r2SCAN+U run on Ca₇Cu₁₆O₃₂Zn [P4̄] finished: ΔHf = -1.40 eV atom⁻¹
HSE06 hybrid DFT run on Al₂HgLi₂S₅ [C2] finished: calculated minimum direct band gap = 3.50 eV
r2SCAN+rVV10 run on Ca₂O₅Y₂ (213̄0) [P6₃mc] finished: surface energy γ = 1.54 J/m²
r2SCAN meta-GGA run on α-Ti (101̄3) [P6₃/mmc] finished: workfunction = 3.51 eV; vs experiment: Ti (hcp, P63/mmc): work function 4.33 eV
r2SCAN meta-GGA run on Al₃Co₅ [Cmmm] finished: magnetic moment = 0.75 Bohr magnetons per atom
r2SCAN meta-GGA run on N₂NbTi [P4/mmm] finished: V/N = 10.2 Å3/atom
r2SCAN meta-GGA run on Co₂Pd₂Pt [Cmcm] (remark: with spin-orbit coupling) finished: signed distance to the hull of all other phases (positive above) = 31 meV atom⁻¹
r2SCAN+U+rVV10 run on triclinic FeO₄V (011̄) [P1̄] finished: surface energy γ = 0.61 J/m²